Computed values

| formula | space group | system | theory | remark | result |
|---|---|---|---|---|---|
| Pd2In3 | P-3m1 | -2.4% (0001) biaxial strain, out-of-plane dimension fixed | PET-OMat-S (machine-learned potential) | - | lowest optical phonon at the zone centre (negative if imaginary) 87.04 cm⁻¹ |
| Ga4As2BiP | I-4 | biaxially strained by +1.6% in the (110) plane | vdW-DF2 | - | volume 28.2 Å³ per atom |
| OsPdAs | F-43m | - | r2SCAN+rVV10 | - | volume 15.8 Å³ per atom |
| Ba2LaRuO6 | P-1 | +1% biaxial strain in the (100) plane | MACE-MPA-0+D3(BJ) (machine-learned potential) | not the ground state | lowest optical phonon at the zone centre (negative if imaginary) 48.75 cm⁻¹ |
| MgCdZnO3 | P3m1 | biaxially strained by -1% in the (0001) plane | HSE06 | - | computed smallest direct gap 1.846 eV |
| FrKAg2Te2 | P-3m1 | - | PBEsol | - | energy of formation -0.59 eV per atom |
| ordered Hg0.75Zn0.25Se0.25Te0.75 | Pmm2 | biaxially strained by +2.4% in the (001) plane | r2SCAN | without LO-TO splitting | top optical phonon 173 cm⁻¹ |
| Ga4BAs5 | R3m | [11-20] axis strained uniaxially by -0.5% | MACE-MPA-0 (machine-learned potential) | - | volume 21.7 Å³ per atom |